First-principles data

BEEF-vdW predicts that the (100) surface of YCoSi (P4/nmm) (3.9 Å film) has a work function Φ of 3.5 eV.

vdW-DF-C09 predicts that the (1 1 0) surface plane of intermetallic Sc<sub>4</sub>ZrZn (P4/mmm, tetragonal) (t<sub>film</sub> = 9.1 Å) has a work function Φ of 2.6 eV.

PBEsol gives the (0 0 1) surface plane of hafnium palladium silicide (HfPdSi) (Pnma, orthorhombic) (t<sub>film</sub> = 3.8 Å) a work function Φ of 3.7 eV.

EV93 gives a slab cut parallel to the (100) plane of intermetallic TaNb<sub>2</sub>W<sub>2</sub>Mo (approximately 10 Å thick, indexed in the ordered unit cell, with Ti on the outermost Mo sites) a work function Φ of 3.3 eV.

WC predicts that the (1 1 0) surface plane of intermetallic SrSc<sub>4</sub>Ni<sub>5</sub> (P4/mmm, tetragonal) (t<sub>film</sub> = 6.8 Å) has a work function Φ of 2.6 eV.

rVV10 predicts that a two-dimensional crystal of tantalum tin selenide (TaSn<sub>2</sub>Se<sub>6</sub>) (C2/m, monoclinic) (2 monolayers) (remark: doubtful: the cells may differ in a second way, such as a distortion that only some of them made, so their differences needn't come from the stated change) has a work function Φ of 5.5 eV.

r2SCAN gives the (0 0 1) surface plane of intermetallic NbPt<sub>8</sub> (I4/mmm, tetragonal) (t<sub>film</sub> = 7.8 Å) a work function Φ of 5.3 eV.

r2SCAN gives the (1 0 0) surface plane of copper indium iron selenide (Cu<sub>2</sub>InFeSe<sub>4</sub>) (I-42m, tetragonal) (t<sub>film</sub> = 11.3 Å) a work function Φ of 5.2 eV.

PBEsol predicts that the (010) surface of Ti6WAl5 (Cmmm) (12.3 Å film) has a work function Φ of 4.4 eV.

r2SCAN gives the (010) surface of PdNi2Ge2 (Pm) (12.9 Å film) a work function Φ of 4.7 eV.

r2SCAN predicts that the (1 0 0) surface plane of strontium copper gallium nitride (SrCuGaN) (P4/nmm, tetragonal) (t<sub>film</sub> = 3.7 Å) (remark: doubtful) has a work function Φ of 2.3 eV.

mTASK predicts that a sheet of SnBiSe (P3m1) (2 layers) (remark: doubtful) has a work function Φ of 2.5 eV.

r2SCAN predicts that the (100) surface of Au2Ag3Zn6 (C2/m) (6.2 Å film) (remark: doubtful) has a work function Φ of 4.3 eV.

PBEsol predicts that the (1 0 1) surface plane of intermetallic MgTi<sub>2</sub>Pt<sub>2</sub> (P4/mbm, tetragonal) (t<sub>film</sub> = 9.6 Å) has a work function Φ of 3.8 eV.

HSE12+SOC gives the (0 1 0) surface plane of hafnium tantalum molybdenum carbide (HfTa<sub>2</sub>MoC<sub>4</sub>) (C2/m, monoclinic) (t<sub>film</sub> = 4.7 Å) a work function Φ of 4.0 eV.

PBEsol gives the (0 1 0) surface plane of Sc<sub>3</sub>AsTe (P2<sub>1</sub>/m, monoclinic) (t<sub>film</sub> = 3.9 Å) a work function Φ of 3.4 eV.